DFT results

According to PBEsol ΔSCF on r2SCAN+rVV10 geometries, a Mn atom (in C7H9Mn; bonded to 5 C, and to 2 O of the surface) of the adsorbed product of the step O-H* + Mn(EtCp)2 → O-Mn(EtCp)* + EtCpH on low-cristobalite SiO₂ (101) facet terminated by single silanols at 4.9/nm² (θ = 0.61 nm⁻²) (remark: not checked against measurements; the free molecule's spin state is unsure; the product may have lower forms; less sure, as electrons probably drifted into a level that the hole pulls down; about the mean of a spin-split line; less sure for a transition metal in a compound) has a core-level Mn 2p3/2 binding-energy shift (relative to Mn bonded to 8 C in gaseous Mn(MeCp)(CO)3) of -0.14 eV.